First-principles data

wurtzite AlN (space group P6₃mc, no. 186), H substituting for N, charge state 0, off-center H resembling a vacancy-interstitial pair, defect density 1e20 cm⁻³ by r2SCAN + T-matrix and Boltzmann transport (remark: this method missed its lab check) → κ_lat perpendicular to c at 300 K 135 W/m-K, phonon thermal conductivity parallel to the c-axis at T = 300 K 135 W/m-K
the gas-phase reaction Ru(chd)(CO)2 + Si(OOH)(OSiH3)3 → RuH(OOSi(OSiH3)3)(chd)(CO)2, second reactant: a molecular model of a hydroperoxide; surface modeled: silica; chd: 1,3-cyclohexadiene by ωB97M-V//ωB97X-D3(BJ) → Eckart transmission coefficient for the highest-energy transition state at 100 °C 2.7, Eckart transmission coefficient for the highest-energy transition state at 200 °C 1.8, Eckart transmission coefficient for the highest-energy transition state at 300 °C 1.5, Eckart transmission coefficient for the highest-energy transition state at 400 °C 1.3
amorphous InGaZnO4 (cooled at 270 K/ps), Zn atom (bonded to 4 O at 1.89 to 2.07 Å), defect-free, quenched sample 2 by r2SCAN with semicore states (remark: such values missed their lab check; a learned potential made the glass) → ⁶⁷Zn NQCC (C_Q) 29.5 MHz
the aqueous cleavage of the Si-N bond of SiF3-N(SiH3)2 (a cluster model of silicon nitride) by HF2⁻, 3 further explicit waters, etchant at 1 mol/L, associative path by LC-ωPBE-D3(BJ)/SMD//B3LYP-D4 (remark: this method missed its lab check; in ωB97M-V/SMD it lies below a neighboring minimum, so is no barrier from that side) → activation free energy ΔG‡ from the isolated reactants to TS1 at 25 °C (H transfer with formation of the Si-F bond) 30.8 kJ/mol
clean tungsten (110) surface, reaction HfCp2Me2 → Hf(C5H5)2Me* + Me* (HfCp2Me2 = bis(cyclopentadienyl)dimethylhafnium) at a full inhibitor layer of butylphosphonic acid (bound by BuPO3H2 → PC4H10O3* + ½ H2; 5.4 per nm²), lateral cell area 1.48 nm², under 10 Pa of gas by transition-state theory on rev-vdW-DF2//r2SCAN+rVV10 (remark: not checked against measurements; a surface atom is drawn up, over an unknown barrier; from a constrained structure, not a true saddle; its electronic state is in doubt; the inhibitors move aside, over an unknown barrier; with estimated vibrations) → log10 of the forward rate constant from the adsorbed state (s⁻¹) at 250 °C -103.2
a stack of amorphous Al2O3 between TiN(001) electrodes, interface 2 by LAK (remark: one small model of the interface; the same calculation in HSE06 failed its lab check on electron barriers) → energy separation of the Fermi level above the oxide valence band maximum 3.73 eV
amorphous multicomponent oxide with In, Ga and Zn cations in a mole ratio of 2:1:1, In atom (neighbours O at 2.13, 2.16, 2.22, 2.24, 2.25, 2.28 and 2.45 Å; nearest metal Ga at 3.00 Å; 3.58 Å from the defect) at an O vacancy holding one H (charge 0; as H on metal; the missing O was bonded to 3 In and 1 Ga; nearest metals In at 1.8 Å, In at 2.4 Å, Ga at 2.5 Å, In at 3.5 Å and In at 3.6 Å) by LAK on r2SCAN geometries (remark: not checked against measurements; a learned potential made the glass; the isotropic part lacks core polarization; this form is never the stable one in HSE06) → A_iso(¹¹⁵In) 68.2 MHz, smallest-magnitude principal value of the ¹¹⁵In hyperfine tensor 64.5 MHz, ¹¹⁵In hyperfine interaction along the principal axis of second-strongest coupling 65.1 MHz, ¹¹⁵In A-tensor principal value (largest by absolute value) 75.1 MHz
self-trapped-hole peroxide center with net charge +2 in amorphous In-Zn mixed oxide ([In]:[Zn] = 1:5), on atoms near (within a few Å of) an O site of the highest valence state, which started with Zn bonds of 1.93, 1.94, 1.97 and 2.49 Å by HSE (remark: a learned potential made the glass; not checked against measurements, and a related check on crystals missed; one site in one model) → (0/2+) thermodynamic transition level below the conduction band edge 1.25 eV, (0/2+) thermodynamic transition level above the valence band edge 0.74 eV
a-Si₃N₄ with 4.3 NH₂/nm² and 4.3 NH/nm², reaction N-H* + Hf(OiPr)4 → N-Hf(OiPr)3* + iPrOH (Hf(OiPr)4 = tetraisopropoxohafnium) at a full inhibitor layer of acetylacetone (enol) (bound by Hacac + NH2* → C5H7O2* + NH3; 3.4 per nm²), less one molecule per cell,, lateral cell area 1.16 nm², under 10 Pa of gas by transition-state theory on ωB97M-V//r2SCAN+rVV10 (remark: not checked against measurements; from a constrained structure, not a true saddle; its edge-sharing tetrahedra may be unusually reactive; one patch of a glass that a learned potential made; the slab has a lower form; with estimated vibrations) → log10 of the reaction probability at 250 °C -20.5
dissociative electron ionisation of an isolated SeO₂F molecule into SeOF⁺, atomic oxygen and 2 outgoing electrons by ωB97M-V//ωB97X-D3(BJ) (remark: not checked against measurements) → thermochemical threshold at 0 K 12.24 eV
(Sc, Ta) co-doped anatase TiO₂ (1 Sc_Ti + 1 Ta_Ti in 8 f.u.), most stable arrangement identified, cell fully relaxed at 0 GPa by GGA-PBEsol (remark: the same calculation in r2SCAN+rVV10 missed its lab check; these methods wrongly put other TiO2 phases below rutile) → energy with the rutile phase taken as zero -61.1 meV per formula unit
amorphous multicomponent oxide with In, Ga and Zn cations in a mole ratio of 1:2:1, O atom (bonded to 1 Ga and 2 Zn; 2.99 Å from the defect) at interstitial H (charge -1; as a hydroxyl; nearest metals Ga at 2.5 Å, Ga at 2.6 Å, Ga at 2.9 Å, Ga at 3.0 Å and Zn at 3.2 Å) by LAK on r2SCAN geometries (remark: such values missed their lab check; a learned potential made the glass; metals trap two of the electrons, and in HSE06 such forms are almost never as stable as charge +1) → oxygen-17 quadrupolar coupling C_Q 5.16 MHz
p(2×2)-O/Ir(111) (0.25 ML, fcc hollow), C atom (bonded to H and 2 C, and to Ir of the surface) of intact adsorbed acetylacetone (enol), adsorbed at an areal density of 0.98/nm² by PBEsol ΔSCF on r2SCAN+rVV10 geometries (remark: not checked against measurements; a bond of the surface opens) → core-level C 1s binding-energy shift (relative to C bonded to H and 2 C in gaseous Hacac, after adding the adsorbate-free surface's work function) -0.95 eV
clean copper (111) surface, reaction [C2H5O]* + HfCp(NMe2)3 → NMe2* + [C2H5O]Hf(C5H5)(NMe2)2 (HfCp(NMe2)3 = (cyclopentadienyl)tris(dimethylamido)hafnium) at a full inhibitor layer of ethanol (bound by EtOH → C2H5O* + ½ H2; 4.7 per nm²), lateral cell area 1.48 nm², under 10 Pa of gas by transition-state theory on optB88-vdW//r2SCAN+rVV10 (remark: not checked against measurements; an unconfirmed saddle; the separated products may be too high; with estimated vibrations) → base-10 logarithm of the per-site net rate in s⁻¹ at 150 °C, assuming no competing reactions -6.0, base-10 logarithm of the per-site net rate in s⁻¹ at 250 °C, assuming no competing reactions -5.4, base-10 logarithm of the per-site net rate in s⁻¹ at 350 °C, assuming no competing reactions -4.9
single gas-phase pair of neutral Pd and I atoms, state: lowest found, energy reference: free atoms by scalar-relativistic MP2 (remark: not checked against measurements) → potential energy of interaction with the atoms 1 Å apart 275.6 eV, potential energy of interaction with the atoms 1.1 Å apart 174.8 eV, potential energy of interaction with the atoms 1.2 Å apart 110.6 eV, potential energy of interaction with the atoms 1.3 Å apart 70.20 eV, potential energy of interaction with the atoms 1.4 Å apart 43.88 eV, potential energy of interaction with the atoms 1.5 Å apart 27.05 eV
perovskite PdLaO₃, r2SCAN-relaxed structure, c < a < b by HSE → average Fermi velocity 6.51 ×10⁵ m/s